First-principles data

[Co(H2O2)(O2)(H2O)4]⁺ cation in water, octahedral, quintet, ligand bound by 1 O and 1 OH, protonated at O and coordinated O; ligand, in any protonation state: peroxide | ωB97M-V/SMD//B3LYP-D4 with no outer waters (remark: a ligand is largely a radical, so the oxidation state is only formal) | Wiberg bond order from Co to the ligand's O 0.22 | Wiberg bond order from Co to the ligand's OH 0.16 | lowest Wiberg bond order from Co to water 0.14 | highest Wiberg bond order from Co to water 0.17